## CsRbAuP (cesium rubidium gold phosphide) (P21/m, monoclinic), neutral vacancy on the Rb sublattice (VRb), 32 atoms per supercell, pure elements as reference
hybrid DFT (HSE06) results
remark: doubtful: it includes the strain energy of another functional's geometry
ΔE_f: 1.03 eV

## Ba2Ag4Zn3Ga intermetallic (P-4m2, tetragonal), neutral vacancy on the Ag sublattice (VAg) (site 2 of 3), 30 atoms per supercell, pure elements as reference
vdW-DF2 results
remark: doubtful: it includes the strain energy of another functional's geometry
ΔE_f: 0.06 eV